Formula  Space group  Case  Theory  Remark  Result
SiTa2  I4/mcm  -  WC  -  density of states within about 0.4 eV of the Fermi level 0.594 states/eV per atom
TiWN  P3m1  neutral Ti vacancy, 27-atom cell  PW91  doubtful: the average over energy may be far from the value at the Fermi level itself, and can even change the other way  density of states within about 0.4 eV of the Fermi level 0.401 states/eV per atom
Ge3Sn  P3m1  Mn substituting for Ge (next to 1 Ge and 3 Sn), 1 in 27  DFT-PBEsol  -  density of states within about 0.4 eV of the Fermi level 0.153 states/eV per atom; spin polarisation near the Fermi level 6.58 %; net spin moment of the cell 3.374 μB; largest spin moment on one atom 3.151 μB
MoS2Se2Ti  P3m1  neutral Mo_{i} center, 24 atoms/cell  GFN1-xTB (tight binding)  doubtful: it relaxed to a cell whose proportions differ from the given one's by over 8%  density of states within about 0.4 eV of the Fermi level 0.686 states/eV per atom